DFT results

When the neutral V<sub>In</sub> defect (next to 4 Se) in CuIn<sub>5</sub>S<sub>4</sub>Se<sub>4</sub> (P-42m) (28-atom simulation cell) is calculated with r²SCANh (remark: doubtful), the computed largest gap near E<sub>F</sub> is 0.316 eV. Experimentally, CuIn5S4Se4 (phase not stated) has a band gap of 1.3 eV (film, spray pyrolysis). When the neutral V<sub>O</sub> defect (3-fold site) in CuSO<sub>3</sub> (C2/m) (30-atom simulation cell) is calculated with rVV10, the largest host-atom relaxation distance is 0.776 Å. When Sn substituting for Pb in tetragonal PbTiO3 (P4mm) (1 in 8) is calculated with MACE-MPA-0+D3(BJ) (machine-learned potential), the ΔE<sub>sub</sub> is 0.0 eV. We ran GGA-PBEsol on the Zr<sub>Ti</sub> defect in Ti<sub>2</sub>NbIn (Fm-3m) (1 of 16 replaced) and found that its DOS near E<sub>F</sub> (about ±0.4 eV) is 0.975 states/eV per atom. When iron (Fe) (Fm-3m) is calculated with GGA-PBEsol (remark: doubtful), the magnetic moment is 0.1 μB per atom. Experiment gives Fe (Im-3m) a saturation moment per atom of 2.217 μB. When ordered Cd<sub>0.25</sub>Hg<sub>0.75</sub>Se<sub>0.25</sub>Te<sub>0.75</sub> (R3m) is calculated with GGA-PBEsol, the computed energy gap between occupied and unoccupied states is 0.000 eV. When a (11-20) slab of ordered Cd<sub>0.75</sub>Zn<sub>0.25</sub>S<sub>0.75</sub>Te<sub>0.25</sub> (P3m1) (8.3 Å thick film) is calculated with HSE06 hybrid DFT, the average nearest-neighbor distance ⟨d<sub>NN</sub>⟩ is 2.458 Å, the distance between the top and bottom atomic planes of the slab is 7.641 Å and the minimum nearest-neighbour distance is 2.255 Å. When VMo<sub>5</sub> (Cmmm) is calculated with r2SCAN meta-GGA, the unit-cell edge length a is 4.420 Å, the b-axis length is 9.374 Å, the length of lattice vector c is 4.424 Å, the mass density is 9.614 g/cm³, the average nearest-neighbor distance ⟨d<sub>NN</sub>⟩ is 2.702 Å and the minimum nearest-neighbour distance is 2.700 Å. We ran SevenNet-l3i5 (machine-learned potential) on K<sub>3</sub>Ba<sub>6</sub>BiSb<sub>2</sub>O<sub>3</sub> (C2/m) and found that its formation energy from the elements is -1.5 eV per atom. When Zr2FeAl3 (R-3m) is calculated with HSE06 hybrid DFT (remark: doubtful: the run may have ended in a false, metastable or unconverged electronic or spin state), the DOS near E<sub>F</sub> (about ±0.4 eV) is 0.571 states/eV per atom, the spin polarisation near the Fermi level is 8.52 % and the largest local magnetic moment (spin contribution) is 3.075 μB. We ran r2SCAN meta-GGA on a (100) slab of NbPd (C2/m) (13.6 Å thick film) and found that its average nearest-neighbor distance ⟨d<sub>NN</sub>⟩ is 2.673 Å, its distance between the top and bottom atomic planes of the slab is 11.27 Å and its minimum nearest-neighbour distance is 2.670 Å. When ordered Mg<sub>0.25</sub>Hg<sub>0.25</sub>Zn<sub>0.375</sub>Cd<sub>0.125</sub>S (Pm) is calculated with HSE06 hybrid DFT, the formation energy from the elements is -0.9 eV per atom. We ran optPBE-vdW on IrGe<sub>4</sub> (P3<sub>1</sub>21) and found that its DOS near E<sub>F</sub> (about ±0.4 eV) is 0.244 states/eV per atom. We ran GGA-PBEsol on the Zn<sub>Pd</sub> defect (next to 2 Cu, 3 In and 7 Pd) in Pd<sub>4</sub>CuIn (C2/m) (1 of 24 replaced) and found that its DOS near E<sub>F</sub> (about ±0.4 eV) is 0.492 states/eV per atom. We ran DFT-LDA on the La<sub>Ti</sub> defect in MoSi2-type Ti<sub>2</sub>Pd (25% La doping) and found that its DOS near E<sub>F</sub> (about ±0.4 eV) is 1.109 states/eV per atom. When the neutral V<sub>N</sub> defect (site 2 of 3) in Ti<sub>8</sub>C<sub>3</sub>N<sub>4</sub> (C2/m) (30-atom cell, chemical potentials of the pure elements) is calculated with PET-OMAD-S (machine-learned potential), the defect formation energy is 4.9 eV.